Calculated properties

## tetragonal Al$_2$PSb (I$\bar{4}$2d, no. 122), Ge incorporated on the Sb sublattice, substituted fraction x = 1/10
GGA-PBEsol results
substitution energy E$_{sub}$: 1.07 eV

## TiMo3Se8 (Pmm2), As substituting for Se (site 3 of 4), 1 in 16
rMS-RPBEl results
remark: doubtful: it includes the strain energy of another functional's geometry
substitution energy E$_{sub}$: 1.42 eV

## monoclinic C$_2$Ge$_6$Si$_7$Sn (Cm, no. 8), P incorporated on the C sublattice (4-fold site), substituted fraction x = 1/6
optB86b-vdW results
remark: doubtful: it includes the strain energy of another functional's geometry
substitution energy E$_{sub}$: -1.14 eV

## tetragonal OPb, Cd incorporated on the Pb sublattice, substituted fraction x = 1/16
rVV10 results
substitution energy E$_{sub}$: 0.90 eV

## Ca5Ge3O (Fmmm), In substituting for Ge (site 3 of 3), 1 in 12
r²SCAN results
substitution energy E$_{sub}$: 0.53 eV

## cubic CMg$_2$OSc$_6$ (Fm$\bar{3}$m, no. 225), Zn incorporated on the Mg sublattice, substituted fraction x = 1/6
MACE-MPA-0 (machine-learned potential) results
substitution energy E$_{sub}$: -0.64 eV

## trigonal Ga$_2$In$_2$P$_3$Sb (P3m1, no. 156), Si incorporated on the P sublattice (site 1 of 3), substituted fraction x = 1/12
r²SCAN results
remark: doubtful
substitution energy E$_{sub}$: 1.36 eV

## tetragonal GaI$_4$Na$_3$ (I4/mmm, no. 139), Zn incorporated on the Ga sublattice, substituted fraction x = 1/4
GGA-PBEsol results
remark: doubtful
substitution energy E$_{sub}$: 0.94 eV

## tetragonal CdMg$_2$Se$_4$Zn (I$\bar{4}$2m, no. 121), I incorporated on the Se sublattice, substituted fraction x = 1/16
BLYP results
remark: doubtful: it includes the strain energy of another functional's geometry
substitution energy E$_{sub}$: 1.68 eV

## La2PtPd5 (Pbam), Zn substituting for Pt, 1 in 4
GGA-PBEsol results
substitution energy E$_{sub}$: 0.27 eV

## orthorhombic AsGa$_3$InP$_3$ (Amm2, no. 38), Sn incorporated on the Ga sublattice (next to 1 As and 3 P), substituted fraction x = 1/12
rev-vdW-DF2 results
remark: doubtful: it includes the strain energy of another functional's geometry
substitution energy E$_{sub}$: 1.40 eV

## cubic Sn$_2$Zn (Fm$\bar{3}$m, no. 225), Cu incorporated on the Zn sublattice, substituted fraction x = 1/8
HSE06 results
substitution energy E$_{sub}$: -0.20 eV

## Mn3SnC (Pm-3m), Ge substituting for C, 1 in 8
MACE-MPA-0 (machine-learned potential) results
substitution energy E$_{sub}$: 2.60 eV

## tetragonal HgK$_2$Se$_4$Sn (I$\bar{4}$2m, no. 121), Bi incorporated on the Hg sublattice, substituted fraction x = 1/4
HSE06 results
remark: doubtful: a missing or small moment may come from starting with too little spin, or none
substitution energy E$_{sub}$: 1.38 eV

## CaRu4Sn6 (I-42m), Al substituting for Sn (site 1 of 2), 1 in 18
HSE06 results
substitution energy E$_{sub}$: 0.38 eV

## trigonal Hf$_2$Se$_8$SnZr (P3m1, no. 156), Sb incorporated on the Se sublattice (site 2 of 8), substituted fraction x = 1/24
rVV10 results
remark: doubtful
substitution energy E$_{sub}$: 2.20 eV

## tetragonal Mg$_2$Rh$_3$W (P4/mmm, no. 123), Pb incorporated on the Mg sublattice, substituted fraction x = 1/8
r²SCAN results
substitution energy E$_{sub}$: 0.54 eV

## tetragonal Ga$_4$PtRu$_2$ (I4/mmm, no. 139), Ir incorporated on the Pt sublattice, substituted fraction x = 1/4
TM results
remark: doubtful: it includes the strain energy of another functional's geometry
substitution energy E$_{sub}$: 0.07 eV

## orthorhombic AlCaGa$_2$InIr (Pmma, no. 51), Sr incorporated on the Ca sublattice, substituted fraction x = 1/4
HSE06 results
remark: doubtful: it includes the strain energy of another functional's geometry
substitution energy E$_{sub}$: 0.15 eV

## orthorhombic Au$_4$InSn$_3$Sr$_2$ (C222, no. 21), Pt incorporated on the Au sublattice (site 2 of 3), substituted fraction x = 1/12
HSE06 results
substitution energy E$_{sub}$: -0.67 eV

## Al3B3As4Sb2 (P3m1), Te substituting for As (site 2 of 4), 1 in 12
GGA-PBEsol results
substitution energy E$_{sub}$: 0.67 eV

## tetragonal Ag$_2$Ti$_3$ (I4/mmm, no. 139), Pb incorporated on the Ag sublattice, substituted fraction x = 1/18
r2SCAN-L results
remark: doubtful: it includes the strain energy of another functional's geometry
substitution energy E$_{sub}$: 0.14 eV

## NiAs-type BaO (P6$_3$/mmc, no. 194), Rb incorporated on the Ba sublattice, substituted fraction x = 1/18
SCAN+rVV10 results
remark: doubtful: it includes the strain energy of another functional's geometry
substitution energy E$_{sub}$: 3.90 eV

## tetragonal AlMg$_4$Pt$_5$ (P4/mmm, no. 123), In incorporated on the Al sublattice, substituted fraction x = 1/4
GGA-PBEsol results
substitution energy E$_{sub}$: 1.83 eV

## rutile GeO$_2$ (P4$_2$/mnm, no. 136), Pd incorporated on the Ge sublattice, substituted fraction x = 1/16
HSE06 results
remark: doubtful: it includes the strain energy of another functional's geometry
substitution energy E$_{sub}$: 4.38 eV

## Al6N2P3As (Cm), Pb substituting for Al (site 6 of 6), 1 in 18
GGA-PBEsol results
substitution energy E$_{sub}$: 3.11 eV

## tetragonal AlCoNb (I4mm, no. 107), Ti incorporated on the Nb sublattice, substituted fraction x = 1/9
GGA-PBEsol results
substitution energy E$_{sub}$: -0.26 eV

## trigonal Cu$_4$Sc$_3$Sn$_2$ (P31m, no. 157), Fe incorporated on the Cu sublattice (9-fold site), substituted fraction x = 1/12
r²SCAN results
substitution energy E$_{sub}$: 1.13 eV

## tetragonal FeIn$_2$Se$_4$ (I$\bar{4}$2m, no. 121), Ag incorporated on the Fe sublattice, substituted fraction x = 1/5
r²SCAN results
substitution energy E$_{sub}$: 0.49 eV

## tetragonal CoPdZn$_6$ (P4/mmm, no. 123), Fe incorporated on the Pd sublattice, substituted fraction x = 1/4
r2SCAN+rVV10 results
substitution energy E$_{sub}$: 1.09 eV

## orthorhombic Cu$_3$Pd$_{13}$ (Amm2, no. 38), Li incorporated on the Pd sublattice (site 3 of 7), substituted fraction x = 1/26
r2SCAN+rVV10 results
remark: doubtful: it includes the strain energy of another functional's geometry
substitution energy E$_{sub}$: -0.91 eV

## Ba2IrO4 (I4/mmm), Sn substituting for Ir, 1 in 5
LDA results
remark: doubtful: it includes the strain energy of another functional's geometry
substitution energy E$_{sub}$: -2.57 eV